DFT results

Task: estimate the rev-vdW-DF2 result for B2 PdAl in Pm-3m (+1% uniaxial strain along [111], other dimensions held).
Answer: electronic density of states near the Fermi level (within about 0.2 eV) 0.319 states/eV per atom, mean Fermi velocity ⟨vF⟩ 10.47 10⁵ m/s, E_strain 1.158 meV per atom and stress along the uniaxial loading direction (positive for tension) 2.637 GPa

Q: What does r²SCAN give for Mg5Sc3 in I4/mmm, #139?
A: The electronic density of states near the Fermi level (within about 0.2 eV) is 0.832 states/eV per atom.

Task: estimate the HSE03+SOC result for Ge2Hf3 in P4/mbm, #127 (+6.75% shear, axes [001] and [110]).
Answer: electronic density of states near the Fermi level (within about 0.2 eV) 0.541 states/eV per atom

Task: estimate the WC result for Al2CoCu in I4/mmm, #139 (-1% uniaxial strain parallel to [110]).
Answer: electronic density of states near the Fermi level (within about 0.2 eV) 0.476 states/eV per atom

Task: estimate the revTPSS result for AlN2Ti7 in Fm-3m, #225.
Answer: electronic density of states near the Fermi level (within about 0.2 eV) 1.017 states/eV per atom

Q: What does r²SCAN give for Co2GeRuSi2 in Amm2, #38?
A: The electronic density of states near the Fermi level (within about 0.2 eV) is 0.228 states/eV per atom, the spin polarization near EF is 36.17 % and the maximum local spin moment is 1.034 Bohr magnetons.

Q: What does HSE give for RhSi2 in Fm-3m, #225?
A: The electronic density of states near the Fermi level (within about 0.2 eV) is 0.283 states/eV per atom and the mean Fermi velocity ⟨vF⟩ is 10.09 10⁵ m/s.

Task: estimate the PBEsol+SOC result for Fe3Ni5 in P4/mmm, #123.
Answer: electronic density of states near the Fermi level (within about 0.2 eV) 0.799 states/eV per atom, maximum local spin moment 2.618 Bohr magnetons and maximum absolute local orbital moment 0.054 Bohr magnetons

Task: estimate the GGA-PBEsol result for HfN4Ru3 in C2/m, #12.
Answer: electronic density of states near the Fermi level (within about 0.2 eV) 0.614 states/eV per atom

Task: estimate the MS-PBEl result for AlHfNiPd in F-43m, #216 (constrained to the HfPdAuAl lattice).
Answer: electronic density of states near the Fermi level (within about 0.2 eV) 0.675 states/eV per atom, mean Fermi velocity ⟨vF⟩ 4.357 10⁵ m/s and maximum local spin moment 0.000 Bohr magnetons

Q: What does r²SCAN give for Mo4Se3 in R-3m, #166?
A: The electronic density of states near the Fermi level (within about 0.2 eV) is 0.497 states/eV per atom.

Task: estimate the GGA-PBEsol result for GeNi2Zr in P63/mmc, #194 ((0001) biaxial strain, ε = +2.4%).
Answer: electronic density of states near the Fermi level (within about 0.2 eV) 0.651 states/eV per atom, E_strain 17.25 meV per atom and mean biaxial stress (tension positive) 8.072 GPa